Crystal & Case & Method & Remark & Energy gained by binding 2 separate interstitial F atoms from 6.1 Å into a-InGaZn$_{4}$O$_{7}$ (positive if bound), E$_{F}$ at the top of the a-InGaZn$_{4}$O$_{7}$ valence band [eV] & BE (positive if bound) vs. 2 separate interstitial F 6.1 Å into a-InGaZn$_{4}$O$_{7}$, E$_{F}$ at the a-InGaZn$_{4}$O$_{7}$ gap centre [eV] & Binding energy (positive if bound) relative to 2 separate atoms of interstitial F 6.1 Å into the amorphous InGaZn$_{4}$O$_{7}$, Fermi level at the CBM of amorphous InGaZn$_{4}$O$_{7}$ [eV] \\
\hline
V_O with 2 added F near the a-HfO$_{2}$/a-InGaZn$_{4}$O$_{7}$ interface & 1.8 Å from interface 1 on the amorphous InGaZn$_{4}$O$_{7}$ side & DFT (r2SCAN) & one site in one model; a lower structure may be missing; not checked against measurements & 0.95 & 0.95 & 0.95 \\